When Tl2ErCl5 (space group Pnma) is calculated with r2SCAN+rVV10, the density ρ is 5.85 g/cm³ and the energy relative to competing phases is -37 meV atom⁻¹.